Computed values

PET-OMat-S (machine-learned potential) predicts that CrFeCoAg [F-43m] has a ΔEf of 0.51 eV/atom.
PBE predicts that rhombohedral osmium silver sulfide (OsAgS3) [No. 161] ((0001) biaxial strain, ε = -2%) has a V/N of 18.1 Å³/atom.
SevenNet-l3i5 (machine-learned potential) gives rhombohedral CuAlHfTiO6 [No. 146] a ΔEf of -2.64 eV/atom.
PBE gives cubic lithium tantalum oxide (Li5Ta4O8) [No. 216] a ΔEf of -1.95 eV/atom.
PBEsol gives trigonal indium gallium nitride (InGaN2) [No. 156] ((10-10) biaxial strain, ε = +0.5%) a V/N of 13.6 Å³/atom.
vdW-DF2 gives orthorhombic Zr-Co-Ni-In compound Zr2CoNiIn [No. 65] ((001) biaxial strain, ε = +1.5%) a density of states within about 0.2 eV of the Fermi energy of 0.622 states/eV per atom.
AM05 predicts that B1 AgF ((110) biaxial strain, ε∥ = +1%, ε⊥ = 0) (remark: doubtful) has a density of states within about 0.2 eV of the Fermi energy of 0.182 states/eV per atom.
PBE predicts that rhombohedral KNbO3 (+2% strain along [0001], no Poisson relaxation) has a static dielectric constant ε0 of 22.1. Experimentally, unstrained KNbO3 (Amm2) has a static permittivity of 700 (293 K, approximate value).
CHGNet 0.3.0+D3(BJ) (machine-learned potential) gives rhombohedral silver bismuth sulfide (AgBiS2) [No. 166] (remark: without LO-TO splitting) a top zone-centre optical mode of 192 cm-1.
PBEsol gives orthorhombic HfSn2SiO8 [No. 47] a V/N of 11.3 Å³/atom.
PBE predicts that rhombohedral SrSnHfZrO6 [No. 160] ((0001) biaxial strain, ε = -1.5%) has an out-of-plane strain normal to (0001) of 1.345 %.
PBEsol gives monoclinic PtPdGeSi [No. 6] (-3% uniaxial deformation along [100]) a density of states within about 0.2 eV of the Fermi energy of 0.253 states/eV per atom, an energy relative to the unstrained structure of 7.390 meV per atom and a σ (uniaxial, tension positive) of -5.062 GPa.
PBEsol gives rhombohedral Zn7S4Se3 [No. 160] an a-axis lattice constant of 3.869 Å, a c-axis length of 66.59 Å, a volumetric mass density of 4.747 g cm⁻³ and a mean distance to the closest neighbouring atom of 2.350 Å.
MACE-MPA-0 (machine-learned potential) predicts that high quartz (SiO2) has an E − E(Cm) of 1.05 meV per atom.
MACE-MPA-0 (machine-learned potential) predicts that tetragonal strontium ruthenium tin oxide (Sr2RuSnO6) [No. 87] (+0.75% uniaxial deformation along [110]) (remark: not the ground state) has an energy relative to the unstrained structure of 0.387 meV per atom and a σ (uniaxial, tension positive) of 1.238 GPa.
PBE predicts that tetragonal magnesium zinc oxide (Mg2ZnO3) [No. 139] (shear strain of +4.5% between the [001] and [110] directions) has a calculated min. direct gap of 3.271 eV.